Simulation summary

According to r²SCAN, BaSr₂CdTe₄ [#10] (remark: without LO-TO splitting) has a highest-frequency Γ mode without LO–TO splitting of 150 cm⁻¹.
At the PET-OMAD-S (machine-learned potential) level, Pb₃SnS₃Se [#160] (remark: without LO-TO splitting) shows a highest-frequency Γ mode without LO–TO splitting of 217 cm⁻¹.
According to SevenNet-l3i5 (machine-learned potential), La₂CoCrO₆ [#148] (remark: without LO-TO splitting) has a highest-frequency Γ mode without LO–TO splitting of 502 cm⁻¹.
According to PET-OMat-S (machine-learned potential), Zr5In2N3 [R-3m] (remark: without LO-TO splitting) has a highest-frequency Γ mode without LO–TO splitting of 500 cm⁻¹.
At the SG4 level, CsY₂TlTe₄ [#187] (remark: without LO-TO splitting) shows a highest-frequency Γ mode without LO–TO splitting of 191 cm⁻¹.
At the PET-OMat-S (machine-learned potential) level, MnFe₅Ga₄ [#123] (remark: without LO-TO splitting) shows a highest-frequency Γ mode without LO–TO splitting of 282 cm⁻¹.
According to GGA-PBEsol, NiGa₂ [#123] (remark: without LO-TO splitting) has a highest-frequency Γ mode without LO–TO splitting of 278 cm⁻¹.
At the PET-OMat-S (machine-learned potential) level, LaZn₂In [#51] (remark: without LO-TO splitting) shows a highest-frequency Γ mode without LO–TO splitting of 182 cm⁻¹.
According to PET-OMat-S (machine-learned potential), Cu2PbTe3 [Imm2] (remark: without LO-TO splitting) has a highest-frequency Γ mode without LO–TO splitting of 174 cm⁻¹.
At the PET-OMat-S (machine-learned potential) level, FeRh₅Ni₂ [#139] (remark: without LO-TO splitting) shows a highest-frequency Γ mode without LO–TO splitting of 246 cm⁻¹.
At the SevenNet-0 (machine-learned potential) level, RbNaRhF₆ [#149] (remark: without LO-TO splitting) shows a highest-frequency Γ mode without LO–TO splitting of 541 cm⁻¹.
According to GGA-PBEsol, TlAsH4 [C2] (remark: without LO-TO splitting) has a highest-frequency Γ mode without LO–TO splitting of 1961 cm⁻¹.
According to GGA-PBEsol, HfZrAg [#107] (remark: without LO-TO splitting) has a highest-frequency Γ mode without LO–TO splitting of 187 cm⁻¹.
According to PET-OMat-S (machine-learned potential), Cr₂MoNb₂N₅ [#1] (remark: without LO-TO splitting) has a highest-frequency Γ mode without LO–TO splitting of 628 cm⁻¹.
According to PET-OMAD-S+D3(BJ) (machine-learned potential), C4H7BrINS2 [Cc] (at 12 GPa) (remark: without LO-TO splitting) has a highest-frequency Γ mode without LO–TO splitting of 3133 cm⁻¹.
At the MACE-MPA-0 (machine-learned potential) level, Zr₄PdPtNi₂Si₄ [#6] (remark: without LO-TO splitting) shows a highest-frequency Γ mode without LO–TO splitting of 318 cm⁻¹.
According to GGA-PBEsol, NaInMoF₆ [#149] (remark: without LO-TO splitting) has a highest-frequency Γ mode without LO–TO splitting of 554 cm⁻¹.
According to PET-OMAD-S (machine-learned potential), Sr₂GaTe₄ [#11] (remark: without LO-TO splitting) has a highest-frequency Γ mode without LO–TO splitting of 227 cm⁻¹.
At the PET-OMat-S (machine-learned potential) level, SrBiCuS₂Se [#63] (remark: without LO-TO splitting) shows a highest-frequency Γ mode without LO–TO splitting of 250 cm⁻¹.
At the GGA-PBEsol level, Ti₃Ag₂Al [#123] (remark: without LO-TO splitting) shows a highest-frequency Γ mode without LO–TO splitting of 326 cm⁻¹.
At the r²SCAN level, MnSO4 [Cmcm] (-2.4% biaxial strain in the (001) plane) (remark: without LO-TO splitting) shows a highest-frequency Γ mode without LO–TO splitting of 1247 cm⁻¹.
At the PET-OMat-S (machine-learned potential) level, Nb₃Ti₂Mo₂ [#166] (remark: without LO-TO splitting) shows a highest-frequency Γ mode without LO–TO splitting of 224 cm⁻¹.
According to PET-OMat-S (machine-learned potential), RuCuC5N6O [I4mm] (remark: without LO-TO splitting) has a highest-frequency Γ mode without LO–TO splitting of 2245 cm⁻¹.
At the PET-OMAD-S (machine-learned potential) level, ordered Mo₀.₅W₀.₅SiC₂ [#156] (remark: without LO-TO splitting) shows a highest-frequency Γ mode without LO–TO splitting of 792 cm⁻¹.